Simulation summary

one-shot HSE06 on r²SCAN+rVV10 orbitals and geometries run on anatase TiO2 (101) (bulk I41/amd, free-standing slab, 4 cation layers), lattice relaxed parallel to the surface, original as-cut areas, both faces bare (remark: not checked against measurements; these methods wrongly put other TiO2 phases below rutile) finished: relative energy E_rel (bulk P42/mnm rutile = 0) = 76.6 meV per cation, ΔE_bulk of the parent crystal vs. rutile (P42/mnm) = -90.5 meV per cation